## trigonal CaSnWO₆ in No. 149
DFT (PBEsol) results
electron effective mass: 0.68 m₀

## monoclinic Rb₄AuICl₂ in No. 10
rev-vdW-DF2 results
electron effective mass: 0.69 m₀